Computed values

When Ti(HI)NI3* → TiNI3* + HI* on N/Ti-terminated TiN(100) is calculated with RPBE//rev-vdW-DF2 (remark: no saddle was found on the path; the top lies below the separated reactants or products), the energy of the highest point on the proposed path relative to the adsorbed reactant is -0.09 eV.